Crystal, System, Functional, Remark, Result
Mn replacing Al at the (211) twin in θ CuAl2, "solute at its minimum-energy site, area per solute 0.74 nm²", r2SCAN, -, distance between the manganese solute and its closest copper neighbor 2.61 Å; distance between the manganese solute and its closest aluminum neighbor 2.61 Å; Bader charge of the Mn solute 0.38 e; magnetic moment of the Mn solute (Hirshfeld) 3.68 Bohr magnetons; Voronoi atomic volume of segregated Mn 15.4 Å³
Mn at the coincidence interface of Cu(111) with two sheets of graphene, "most stable site, one solute atom per 0.66 nm², matched at 12:13 surface cells, rotated by 16.1°, graphene strained by -1.5% and -1.5%", r2SCAN+rVV10, "an idealized interface, with no sites tried inside the graphene", distance between the manganese solute and its closest copper neighbor 2.56 Å; distance between the manganese solute and its closest carbon neighbor 3.14 Å; Bader charge of the Mn solute 0.71 e; magnetic moment of the Mn solute (Hirshfeld) 4.19 Bohr magnetons; Voronoi atomic volume of segregated Mn 15.1 Å³